{"formula": "As1 La1 N4 Th1", "sg": "P21", "xc": "r2SCAN+rVV10", "magnetic moment per atom [Bohr magnetons per atom]": 0.00}
{"formula": "C2H4O2SeS", "sg": "Pc", "xc": "r2SCAN+rVV10", "magnetic moment per atom [Bohr magnetons per atom]": 0.00}
{"formula": "Li10Tl2S7 (lithium thallium sulfide)", "sg": "R3m", "xc": "r2SCAN+rVV10", "magnetic moment per atom [Bohr magnetons per atom]": 0.00}
{"formula": "Heusler Pd2MnGe", "sg": "Fm-3m", "xc": "DFT (r2SCAN)", "magnetic moment per atom [Bohr magnetons per atom]": 1.08, "experiment": "saturation moment per atom = 0.8 μB"}
{"formula": "Th3NiAs6", "sg": "P4/nmm", "xc": "DFT (r2SCAN)", "magnetic moment per atom [Bohr magnetons per atom]": 0.00}
{"formula": "Tb2Au2Sn", "sg": "P4/mbm", "xc": "DFT-PBE", "remark": "4f moments left out", "magnetic moment per atom [Bohr magnetons per atom]": 0.00}
{"formula": "arsenic tritelluride (As2Te3)", "sg": "Pmn21", "xc": "rev-vdW-DF2", "magnetic moment per atom [Bohr magnetons per atom]": 0.00}
{"formula": "TiNb2Au", "sg": "Ama2", "xc": "DFT (r2SCAN)", "magnetic moment per atom [Bohr magnetons per atom]": 0.00}
{"formula": "Cs3Pt2Au2Ga", "sg": "Pmmn", "xc": "DFT (r2SCAN)", "magnetic moment per atom [Bohr magnetons per atom]": 0.00}
{"formula": "CaHfCl6 (calcium hafnium chloride)", "sg": "P312", "xc": "r2SCAN+rVV10", "magnetic moment per atom [Bohr magnetons per atom]": 0.00}
{"formula": "lutetium oxyhydroxide (LuO(OH))", "sg": "Pmn21", "xc": "r2SCAN+rVV10", "magnetic moment per atom [Bohr magnetons per atom]": 0.00}
{"formula": "RuReCl6 (ruthenium rhenium chloride)", "sg": "P-31m", "xc": "DFT (r2SCAN)", "magnetic moment per atom [Bohr magnetons per atom]": 0.00}
{"formula": "CrNiB (chromium nickel boride)", "sg": "Cmcm", "xc": "DFT (r2SCAN)", "magnetic moment per atom [Bohr magnetons per atom]": 0.00}
{"formula": "NaNi2S3 (sodium nickel sulfide)", "sg": "P-3m1", "xc": "r2SCAN+rVV10", "magnetic moment per atom [Bohr magnetons per atom]": 0.00}
{"formula": "cubic perovskite AgNiF3", "xc": "hybrid DFT (HSE06)", "magnetic moment per atom [Bohr magnetons per atom]": 0.00}
{"formula": "Rb2CuAlP2 (rubidium copper aluminum phosphide)", "sg": "P42/m", "xc": "hybrid DFT (HSE06)", "magnetic moment per atom [Bohr magnetons per atom]": 0.00}